Formula; Space group; System; Theory; Remark; Maximum zone-center phonon frequency (no LO-TO splitting) [cm⁻¹]
Ag3TiZr2; P4/mmm; -; SevenNet-l3i5 (machine-learned potential); without LO-TO splitting; 205
Pb4Ti7; R-3m; -; MACE-MPA-0 (machine-learned potential); without LO-TO splitting; 207
InFeF6; R-3m; -; DFT (r2SCAN); "not the ground state; without LO-TO splitting"; 598
Y4PbCaO8; F-43m; -; DFT (PBEsol); without LO-TO splitting; 545
BaCaZnBi2; Cmc21; -; MACE-MPA-0 (machine-learned potential); without LO-TO splitting; 192
AgCa2; P-62m; -; PET-OMAD-S (machine-learned potential); without LO-TO splitting; 205
UIr2Ge2; I4/mmm; +2% biaxial strain in the (001) plane; DFT (PBEsol); "not the ground state; without LO-TO splitting"; 302
In8Cd; I4/mmm; -; SevenNet-l3i5 (machine-learned potential); without LO-TO splitting; 74
NbTiO4; C2/m; -; SevenNet-0 (machine-learned potential); without LO-TO splitting; 700
InBr (indium monobromide); Cmcm; -4.5% equibiaxial strain in (010), other strain components zero; AM05; without LO-TO splitting; 98
SnCo2Ti; P4/mmm; -1% isotropic strain within the (001) plane; MACE-MPA-0 (machine-learned potential); without LO-TO splitting; 252
BiGd4SbC4; P4/mmm; -; DFT (PBEsol); without LO-TO splitting; 532